First-principles data

1. NMe3 adsorbed on Si(100)-(2×1), with one H on each dimer atom, coverage 0.85 per nm², intact: ωB97M-V//r2SCAN+rVV10 (remark: not checked against measurements) E_ad (negative values indicate attraction to the surface) -0.34 eV